DFT results

When SrCa<sub>2</sub>PdPt<sub>6</sub>B<sub>2</sub> (R-3m, #166) is calculated with r2SCAN, the hyperbolic spectral bandwidth Δ(ħω) is 0.00 eV and the absorptive part ε<sub>2</sub> of the interband dielectric function averaged from 800 to 2500 nm is 43. We ran r2SCAN on CaPt<sub>2</sub>Cu<sub>3</sub> (P6/mmm, #191) and found that its unscreened intraband plasma energy is 5.44 eV, its lowest of the three principal unscreened plasma energies is 5.05 eV, its lowest plasmon energy is 7.15 eV, its plasmonic quality factor −ε<sub>1</sub>/ε<sub>2</sub> at 633 nm is 0.46, its solar absorptance of an opaque sample is 38 % and its daylight transmission at 10 nm thickness is 35 %. When ZrVMn (Imma, #74) is calculated with r2SCAN, the ΔH<sub>f</sub> is -0.16 eV atom⁻¹. We ran r2SCAN on ZrRhAl (P-62m, #189) and found that its single-crystal elastic constant C11 is 230 GPa, its single-crystal elastic constant C12 is 112 GPa, its single-crystal elastic constant C13 is 144 GPa, its single-crystal elastic constant C33 is 180 GPa and its single-crystal elastic constant C44 is 76.3 GPa. When HgCdNiF<sub>6</sub> (P-31c, #163) is calculated with HSE06, the calculated E<sub>gap</sub> is 3.49 eV. We ran r2SCAN on Ca<sub>2</sub>B<sub>8</sub>O<sub>13</sub>(OH)<sub>2</sub> (P-1, #2) and found that its shear elastic modulus is 36.1 GPa, its modulus of elasticity in tension is 90.6 GPa, its Poisson's ratio is 0.25, its mass density is 2.58 g/cm^3, its bulk modulus B is 53.2 GPa and its universal anisotropy factor A<sub>U</sub> is 2.0. We ran r²SCAN+U on CsTlUBr<sub>6</sub> (P-31c, #163) and found that its magnetization M is 0.22 μ_B/atom. We ran r2SCAN on CaRhBN (P4/nmm, #129) and found that its average volume per atom is 13.0 Å³/atom. We ran r²SCAN shifted to the HSE06 gap on Sr2EuBiO6 (R-3) and found that its static refractive index n(0) is 1.91, its electronic dielectric constant is 3.65, its refractive index at a wavelength of 589 nm is 1.95, its static electronic birefringence is 0.017, its birefringence at a wavelength of 589 nm is 0.015 and its Abbe coefficient is 31. When K<sub>2</sub>NaIrO<sub>6</sub> (Fm-3m, #225) is calculated with r2SCAN, the energy above the convex hull is 74 meV per atom, the cohesive energy per atom is 3.82 eV atom⁻¹, the mass density is 4.56 g/cm^3 and the formation energy per atom including spin-orbit coupling is -1.126 eV atom⁻¹. We ran r²SCAN+rVV10 on LiTbTe<sub>2</sub> (P-3m1, #164) and found that its ΔH<sub>f</sub> is -1.53 eV atom⁻¹. We ran r2SCAN on BeSiO<sub>3</sub> (Ibam, #72) and found that its ΔH<sub>f</sub> is -2.99 eV atom⁻¹. We ran r2SCAN on Ni6RuPt (P4/mmm) and found that its single-crystal elastic constant C11 is 300 GPa, its single-crystal elastic constant C12 is 182 GPa, its single-crystal elastic constant C13 is 178 GPa, its single-crystal elastic constant C33 is 300 GPa, its single-crystal elastic constant C44 is 128 GPa and its single-crystal elastic constant C66 is 132 GPa. We ran r2SCAN on Ti10Ge3As3 (P-62m) and found that its electric field gradient (EFG) V<sub>zz</sub> at germanium nuclei is 7.36 ×10²¹ V/m², its Ge-site field-gradient asymmetry parameter is 0.72, its absolute value of the nuclear quadrupole coupling constant of germanium is 34.9 MHz, its highest-frequency Ge NQR line is 5.56 MHz, its electric field gradient (EFG) V<sub>zz</sub> at arsenic nuclei is 6.79 ×10²¹ V/m² and its As-site field-gradient asymmetry parameter is 0.80. We ran r2SCAN on TiTa<sub>2</sub>AlC<sub>2</sub> (P6<sub>3</sub>/mmc, #194) and found that its single-crystal elastic constant C11 is 414 GPa, its single-crystal elastic constant C12 is 109 GPa, its single-crystal elastic constant C13 is 129 GPa, its single-crystal elastic constant C33 is 380 GPa and its single-crystal elastic constant C44 is 168 GPa. When K2PtNp3O12 (R-3m) is calculated with r²SCAN+U, the average volume per atom is 17.3 Å³/atom.